DFT results

Task: estimate the HSEsol result for a sheet of TiCrCl6.
Answer: net magnetic moment 0.50 μB per atom

Q: What does PET-MAD-S 1.6 (machine-learned potential) give for tetragonal Fr4NaLi3Te4 [I-42m]?
A: The volume is 37.7 Å³ per atom.

Q: What does optB88-vdW give for RbGeF2Cl [P21/m] (remark: doubtful)?
A: The hole mass (harmonic mean over directions) is 1.317 m_e.

Task: estimate the PBEsol result for the (100) tetragonal RbLiWO4 surface [I-4] (14.4 Å slab).
Answer: electron affinity 2.47 eV

Q: What does HISS give for tetragonal NiAgCu2 [I4/mmm]?
A: The density of states within about 0.2 eV of the Fermi level is 0.234 states/eV per atom and the mean Fermi velocity is 10.64 10⁵ m/s.

Task: estimate the PBEsol result for orthorhombic W2Ni5Pt [Fmmm] (near configuration).
Answer: density of states within about 0.4 eV of the Fermi level 0.409 states/eV per atom and interaction energy of the pair (negative for attraction) 0.282 eV

Q: What does HSE06 give for a (11-20) thin film of TaNi2P2 (film thickness ~15 Å, plane indexed on the ordered lattice, Co replacing the outermost Ni atoms) (remark: doubtful)?
A: The work function is 4.54 eV.

Task: estimate the rev-vdW-DF2 result for a 2D slab of monoclinic NbWS4 [Cm] (1 ML).
Answer: cleavage energy 0.42 J/m²

Q: What does LDA give for a neutral missing Y atom (site 1 of 2) in trigonal YScN2 [P-3m1] (48-atom simulation cell, with respect to the elemental phases) (remark: doubtful: it includes the strain energy of another functional's geometry)?
A: The formation energy is 9.51 eV.

Task: estimate the MACE-MPA-0 (machine-learned potential) result for monoclinic Fe9Ge [C2/m].
Answer: shear modulus (Hill average) 89.80 GPa, Young's modulus (Hill average) 233.8 GPa, Poisson's ratio (Hill average) 0.301, longitudinal speed of sound in a polycrystal 6.295 km/s, transverse speed of sound in a polycrystal 3.356 km/s and elastic Debye temperature 487.8 K

Task: estimate the rev-vdW-DF2 result for trigonal HfZrMoS6 [P312].
Answer: formation energy -1.31 eV per atom

Task: estimate the PBEsol result for the (10-10) trigonal Ta10Ge7 surface [P-31m] (13.4 Å slab).
Answer: surface energy 2.08 J/m²

Q: What does r2SCAN+rVV10 give for a neutral missing Ta atom in tetragonal Ta4CoAl [P4/mcc] (24-atom simulation cell, with respect to the elemental phases)?
A: The formation energy is 3.85 eV.

Q: What does r2SCAN+D4 give for a neutral Al antisite on the Ga site (4-fold site) in tetragonal Ca2ZnGa3Al4 [P-4m2] (supercell of 30 atoms)?
A: The density of states within about 0.4 eV of the Fermi level is 0.226 states/eV per atom.

Q: What does r2SCAN give for the (010) monoclinic In3Se2S2 surface [C2/m] (9.6 Å slab)?
A: The mean distance to the nearest neighbour is 2.602 Å, the distance between the film's outermost nuclei is 8.550 Å and the shortest distance between two atoms is 2.506 Å.

Task: estimate the PET-OMat-S (machine-learned potential) result for a neutral Cl vacancy (site 1 of 2) in Rb4HCl2Br [P2/m] (32-atom cell, from the pure elements).
Answer: formation energy 4.56 eV

Q: What does r2SCAN give for the (11-20) rhombohedral IrRhCoNi surface [R3m] (7.9 Å slab)?
A: The net magnetic moment is 0.94 μB per atom.

Task: estimate the r2SCAN+rVV10 result for a Sb-on-S substitution (site 2 of 3) in monoclinic Zr2S3Te [C2/m] (on 1 of 18 sublattice sites).
Answer: substitution energy 3.04 eV

Q: What does PBEsol+SOC give for the (110) tetragonal Fe5Al4Si surface [P4/mmm] (4.0 Å slab) (remark: doubtful)?
A: The density of states within about 0.2 eV of the Fermi level is 0.987 states/eV per atom.

Task: estimate the PBEsol result for the (100) surface of Nb2NiGe2 [C2/m] (12.8 Å film).
Answer: density of states within about 0.2 eV of the Fermi level 0.506 states/eV per atom

Task: estimate the optB86b-vdW result for a neutral W antisite on the Pt site (site 2 of 5) in tetragonal WPt14Pd [P4/mmm] (supercell of 32 atoms).
Answer: density of states within about 0.4 eV of the Fermi level 1.139 states/eV per atom

Q: What does HSE06 give for Ti substituting for Y in Y6MoO12 [R-3] (1 in 12)?
A: The substitution energy is 0.94 eV.

Q: What does SOGGA give for monoclinic Mg2Cd2Zn4Te3Se5 [Pm] (remark: doubtful: it includes the strain energy of another functional's geometry)?
A: The formation energy is -0.56 eV per atom.

Q: What does HSEsol give for the (001) pyrite-type SiN2 surface (4.4 Å slab)?
A: The calculated band gap is 4.38 eV.

Q: What does PBEsol+DMFT give for Co8C3N [C2/m]?
A: The largest lasting moment of a d shell in the paramagnet is 0.235 μB, the largest instantaneous moment of a d shell is 1.477 μB and the mass enhancement of the quasiparticles is 1.565.

Q: What does PBE0 give for a B-on-C substitution (site 1 of 2) in orthorhombic RuC4O4 [Ibam] (on 1 of 16 sublattice sites)?
A: The calculated gap between filled and empty levels is 0.000 eV.

Task: estimate the PBEsol result for VCo3Si5 [I-4m2].
Answer: density of states within about 0.4 eV of the Fermi level 0.372 states/eV per atom

Task: estimate the HSE12s result for a neutral missing In atom in tetragonal Ti9ZnIn2 [P4/mmm] (supercell of 24 atoms).
Answer: density of states within about 0.4 eV of the Fermi level 0.953 states/eV per atom

Task: estimate the PBEsol result for trigonal SrCa3Zn8 [P3m1].
Answer: density of states within about 0.4 eV of the Fermi level 0.474 states/eV per atom

Task: estimate the r2SCAN result for the (100) orthorhombic TiV2Mn surface [Immm] (7.3 Å slab) (remark: doubtful).
Answer: net magnetic moment 0.61 μB per atom

Q: What does PBEsol give for a Ti-on-Hf substitution (next to 2 S and 4 Se) in a sheet of Hf2Zr3S7Se3 (on 1 of 4 sublattice sites) (remark: doubtful: it relaxed to a cell whose proportions differ from the given one's by over 8%)?
A: The ionization potential is 5.84 eV.

Q: What does HSE06 give for the (10-10) surface of Hf6Sn2Ge [P-62m] (13.1 Å film)?
A: The work function is 3.99 eV.